When an O atom (bonded to 1 In, 1 Ga and 1 Zn; 2.15 Å from the defect) at interstitial H (charge -1; as a hydroxyl; nearest metals In at 2.5 Å, In at 2.7 Å, Zn at 2.8 Å, In at 2.8 Å and In at 3.1 Å) in amorphous InGaZnO4 of low density (5.24 g/cm³) is calculated with LAK on r2SCAN geometries (remark: such values missed their lab check; a learned potential made the glass; metals trap two of the electrons, and in HSE06 such forms are almost never as stable as charge +1; includes a lasting rearrangement of the glass), the C_Q(¹⁷O) is 4.57 MHz.